1. Al3Ti (I4/mmm), fixed HfAl3 cell: PBEsol density of electronic states g(E) within roughly 0.2 eV on either side of the Fermi level 0.370 states/eV per atom
2. PbNi2Co2Ge (P3m1), pressurized to 5 GPa: SCAN density of electronic states g(E) within roughly 0.2 eV on either side of the Fermi level 0.791 states/eV per atom
3. Mo2W2SSe7 (Pm), (001) biaxial strain, ε_∥ = +4.5%, ε_⊥ = 0: LDA calculated band gap 0.39 eV
4. ZrSnGe2O8 (Pmm2): PBE+D3(BJ) calculated band gap 0.88 eV
5. MnPr2BaO5 (P4/mbm): PBE+U a 6.869 Å, cell length c 5.830 Å
6. Fe3MnNi4 (I4/mmm): WC density of electronic states g(E) within roughly 0.2 eV on either side of the Fermi level 0.969 states/eV per atom, spin polarisation near the Fermi level -22.36 %, maximum atom-resolved spin moment 2.887 μB
7. Al3Ir (Pmm2): PBE enthalpy of formation -0.43 eV atom⁻¹
8. Li3Zn2 (R-3m): r²SCAN volume 14.8 Å³ per atom
9. MnCuTe2 (P-3m1): RPBE density of electronic states g(E) within roughly 0.2 eV on either side of the Fermi level 0.374 states/eV per atom, mean magnitude of the group velocity on the Fermi surface 5.655 10⁵ m/s, spin polarisation near the Fermi level 76.73 %, maximum atom-resolved spin moment 4.248 μB
10. ReMo2WS8 (P-6m2): revPBE density of electronic states g(E) within roughly 0.4 eV on either side of the Fermi level 0.252 states/eV per atom
11. AgKI2 (P-3m1): LDA directionally averaged hole effective mass (harmonic mean) 0.709 m_e
12. Sn3CuO4 (P4mm): rev-vdW-DF2 density of electronic states g(E) within roughly 0.2 eV on either side of the Fermi level 0.217 states/eV per atom
13. GeSiO4 (F-43m), fixed ZrSiO4 cell: HSE06 calculated band gap 3.07 eV
14. Cu4NiCo3 (C2), +0.5% biaxial strain parallel to (100): PBEsol magnetic moment 0.63 Bohr magnetons per atom
15. SnRuSr2O6 (I4/m): LDA (VWN) density of electronic states g(E) within roughly 0.2 eV on either side of the Fermi level 0.503 states/eV per atom, spin polarisation near the Fermi level -95.69 %, maximum atom-resolved spin moment 1.189 μB
16. Ti3SiSe8 (C2/m): SevenNet-0 (machine-learned potential) volume 21.8 Å³ per atom